compound & symmetry & functional & remark & result \\
\hline
Ca$_2$AsH & #123 & PBE & - & VRH shear modulus G 30.87 GPa; polycrystalline Young's modulus (Hill) 74.73 GPa; C$_{11}$ 90.30 GPa; C$_{12}$ 33.96 GPa; C$_{13}$ 8.57 GPa; C$_{33}$ 104.7 GPa \\
SnSSe & #156 & PBE+D3(BJ) & - & VRH shear modulus G 21.56 GPa; polycrystalline Young's modulus (Hill) 53.40 GPa; C$_{11}$ 112.6 GPa; C$_{12}$ 30.67 GPa; C$_{13}$ 13.64 GPa \\
W2MoSi6 & C2/m & PET-OMat-S (machine-learned potential) & - & VRH shear modulus G 160.5 GPa; polycrystalline Young's modulus (Hill) 384.2 GPa \\
InAlN2 & Cm & PBEsol & - & VRH shear modulus G 78.00 GPa; polycrystalline Young's modulus (Hill) 202.0 GPa \\
Ni2NCl & P-4m2 & PET-OMat-S (machine-learned potential) & - & VRH shear modulus G 14.75 GPa; polycrystalline Young's modulus (Hill) 41.63 GPa; C$_{11}$ 115.1 GPa; C$_{12}$ 25.09 GPa; C$_{13}$ 75.27 GPa; C$_{33}$ 200.9 GPa \\
Sc$_5$YN$_6$ & #12 & PBEsol & - & VRH shear modulus G 153.9 GPa; polycrystalline Young's modulus (Hill) 368.5 GPa; isotropic Poisson ratio (VRH) 0.197; longitudinal wave speed c$_L$ in a polycrystal 9.304 km/s; S-wave velocity of the polycrystalline material 5.714 km/s; θ$_D$^el 827.6 K \\
AgCo$_2$Ni & #99 & PET-OMat-S (machine-learned potential) & - & VRH shear modulus G 58.88 GPa; polycrystalline Young's modulus (Hill) 156.0 GPa; C$_{11}$ 252.7 GPa; C$_{12}$ 76.71 GPa; C$_{13}$ 125.5 GPa; C$_{33}$ 177.8 GPa \\
MgCd$_2$SSe$_2$ & #164 & PET-OMat-S (machine-learned potential) & - & VRH shear modulus G 33.68 GPa; polycrystalline Young's modulus (Hill) 86.33 GPa; C$_{11}$ 112.3 GPa; C$_{12}$ 42.65 GPa; C$_{13}$ 43.58 GPa; C$_{33}$ 109.0 GPa \\
TaRuO$_4$ & #65 & PET-OMat-S (machine-learned potential) & - & VRH shear modulus G 74.32 GPa; polycrystalline Young's modulus (Hill) 199.9 GPa; isotropic Poisson ratio (VRH) 0.345; longitudinal wave speed c$_L$ in a polycrystal 6.138 km/s; S-wave velocity of the polycrystalline material 2.987 km/s; θ$_D$^el 442.7 K \\
Ga$_3$PAsSb & #156 & PET-OMAD-S (machine-learned potential) & - & VRH shear modulus G 34.58 GPa; polycrystalline Young's modulus (Hill) 87.25 GPa; C$_{11}$ 110.3 GPa; C$_{12}$ 37.38 GPa; C$_{13}$ 31.54 GPa; C$_{33}$ 128.1 GPa \\
InB$_2$Sb$_3$ & #44 & PET-MAD-S 1.6 (machine-learned potential) & - & VRH shear modulus G 46.12 GPa; polycrystalline Young's modulus (Hill) 114.7 GPa; isotropic Poisson ratio (VRH) 0.243; calculated Vickers hardness (empirical relation) 6.964 GPa; longitudinal wave speed c$_L$ in a polycrystal 4.687 km/s; S-wave velocity of the polycrystalline material 2.731 km/s \\
Sc$_3$InAl$_2$N$_6$ & #8 & PET-OMAD-S (machine-learned potential) & - & VRH shear modulus G 56.66 GPa; polycrystalline Young's modulus (Hill) 151.2 GPa; isotropic Poisson ratio (VRH) 0.335; longitudinal wave speed c$_L$ in a polycrystal 7.433 km/s; S-wave velocity of the polycrystalline material 3.706 km/s; θ$_D$^el 526.4 K \\
ordered Si$_{0.5}$Sn$_{0.5}$ & #24 & r2SCAN & - & VRH shear modulus G 41.69 GPa; polycrystalline Young's modulus (Hill) 102.8 GPa; isotropic Poisson ratio (VRH) 0.233; calculated Vickers hardness (empirical relation) 6.295 GPa; longitudinal wave speed c$_L$ in a polycrystal 5.133 km/s \\
BAl2AsSb2 & P3m1 & PBE & - & VRH shear modulus G 39.62 GPa; polycrystalline Young's modulus (Hill) 98.41 GPa; C$_{11}$ 117.4 GPa; C$_{12}$ 32.38 GPa; C$_{13}$ 31.16 GPa; C$_{33}$ 151.2 GPa \\
ordered YSc$_{0.5}$Ga$_{0.5}$N$_2$ & #160 & MACE-MPA-0 (machine-learned potential) & - & VRH shear modulus G 81.24 GPa; polycrystalline Young's modulus (Hill) 210.8 GPa; C$_{11}$ 302.6 GPa; C$_{12}$ 122.3 GPa; C$_{13}$ 93.19 GPa; C$_{33}$ 336.9 GPa \\
GaSc$_2$N$_3$ & #139 & PET-MAD-S 1.6 (machine-learned potential) & - & VRH shear modulus G 146.1 GPa; polycrystalline Young's modulus (Hill) 352.3 GPa; C$_{11}$ 406.8 GPa; C$_{12}$ 45.80 GPa; C$_{13}$ 133.5 GPa; C$_{33}$ 358.3 GPa \\
PbB$_2$SnO$_6$ & #148 & MACE-MPA-0 (machine-learned potential) & - & VRH shear modulus G 46.43 GPa; polycrystalline Young's modulus (Hill) 122.0 GPa; C$_{11}$ 222.0 GPa; C$_{12}$ 79.24 GPa; C$_{13}$ 79.77 GPa; C$_{33}$ 115.6 GPa \\
ordered AlP$_{0.75}$As$_{0.25}$ & #160 & PET-MAD-S 1.6 (machine-learned potential) & - & VRH shear modulus G 45.28 GPa; polycrystalline Young's modulus (Hill) 113.4 GPa; C$_{11}$ 145.4 GPa; C$_{12}$ 46.28 GPa; C$_{13}$ 36.96 GPa; C$_{33}$ 155.8 GPa \\
Ga$_5$ScN$_6$ & #8 & PET-OMat-S (machine-learned potential) & - & VRH shear modulus G 86.66 GPa; polycrystalline Young's modulus (Hill) 219.9 GPa; isotropic Poisson ratio (VRH) 0.269; longitudinal wave speed c$_L$ in a polycrystal 7.123 km/s; S-wave velocity of the polycrystalline material 4.005 km/s; θ$_D$^el 575.8 K \\
Li$_6$HgCl$_8$ & #225 & MACE-MPA-0 (machine-learned potential) & - & VRH shear modulus G 17.34 GPa; polycrystalline Young's modulus (Hill) 44.18 GPa; C$_{11}$ 49.18 GPa; C$_{12}$ 24.20 GPa; C$_{44}$ 21.61 GPa \\
ordered Sn$_{0.2}$Si$_{0.8}$C & #160 & PET-MAD-S 1.6 (machine-learned potential) & - & VRH shear modulus G 147.8 GPa; polycrystalline Young's modulus (Hill) 353.3 GPa; C$_{11}$ 418.9 GPa; C$_{12}$ 94.01 GPa; C$_{13}$ 59.01 GPa; C$_{33}$ 479.3 GPa \\
GeSi5C5Sn & Cm & MACE-MPA-0 (machine-learned potential) & - & VRH shear modulus G 80.59 GPa; polycrystalline Young's modulus (Hill) 204.1 GPa \\
SnSiO4 & P21 & rigid-ion Morse (force field) & doubtful: it relaxed to a cell whose proportions differ from the given one's by over 8% & VRH shear modulus G 30.23 GPa; polycrystalline Young's modulus (Hill) 63.00 GPa; isotropic Poisson ratio (VRH) 0.042; longitudinal wave speed c$_L$ in a polycrystal 3.966 km/s; S-wave velocity of the polycrystalline material 2.742 km/s; θ$_D$^el 364.1 K \\
NiAl$_2$ & #225 & SevenNet-0 (machine-learned potential) & - & VRH shear modulus G 42.77 GPa; polycrystalline Young's modulus (Hill) 115.3 GPa; C$_{11}$ 189.3 GPa; C$_{12}$ 95.39 GPa; C$_{44}$ 40.17 GPa; isotropic Poisson ratio (VRH) 0.348 \\